Calculated properties

[HSE06] CsTl2SF (P21/m): calculated band gap = 1.52 eV
[r2SCAN] Li2CaNb2O7 (#44): calculated band gap = 2.80 eV
[r2SCAN] Cs2TlZrOF5 (#107): calculated band gap = 4.60 eV
[r2SCAN] RbCdAsF6 (P312): calculated band gap = 4.61 eV
[GW (G0W0 from r2SCAN)] LuBiO3 (Pnma): calculated band gap = 4.41 eV
[r2SCAN] HfNiCu (Cmmm): calculated band gap = 0.00 eV
[HSE06] P4O7S (P-1): calculated band gap = 5.16 eV
[HSE06] langasite Ba3Fe3TaSi2O14: calculated band gap = 4.10 eV
[HSE06] LiAgPuS3 (P21/m): calculated band gap = 1.01 eV
[HSE06] K3PdH3 (P42/mnm): calculated band gap = 2.49 eV
[HSE06] CsTl(SeO4)2 (R-3): calculated band gap = 3.87 eV
[HSE06] Gd2NBr3 (#2): calculated band gap = 4.26 eV
[r2SCAN] CoNi3Si2 (#72): calculated band gap = 0.00 eV
[HSE06] K2NaSnF8 (#10): calculated band gap = 4.39 eV
[HSE06] Ba2UCd2As4 (#12): calculated band gap = 0.75 eV
[HSE06] Ba2SnSe2S2 (#11): calculated band gap = 2.61 eV
[HSE06] BiCo2GaS6 (#11): calculated band gap = 1.15 eV
[GW (G0W0 from r2SCAN)] K2PbBe2F8 (R-3m): calculated band gap = 9.44 eV
[HSE06] C6H11Cl2N3O10 (#2): calculated band gap = 4.70 eV
[HSE06] C14H14N2O4S (#2): calculated band gap = 2.78 eV
[r2SCAN] Zr3Ni2Pt2As4 (#6): calculated band gap = 0.00 eV
[HSE06] Li2SeO4·H2O (P21): calculated band gap = 6.40 eV
[HSE06] Zr2Si2TeSe (P4mm): calculated band gap = 0.00 eV
[HSE06] NiPtF6 (#148): calculated band gap = 4.38 eV
[r2SCAN] Sb6O13 (#44): calculated band gap = 2.52 eV
[r2SCAN] BaAuZn3 (#107): calculated band gap = 0.00 eV
[HSE06] Ba3Sc4O9 (#148): calculated band gap = 5.09 eV
[HSE06] MgP4O11 (#14): calculated band gap = 7.31 eV
[HSE06] Li3Y3HfS8 (R-3m): calculated band gap = 2.61 eV
[GW (G0W0 from r2SCAN)] ScGa(BO3)2 (#148): calculated band gap = 7.82 eV
[HSE06] TaRuAs (#62): calculated band gap = 0.00 eV
[HSE06] K2LiIrCl6 (#164): calculated band gap = 3.42 eV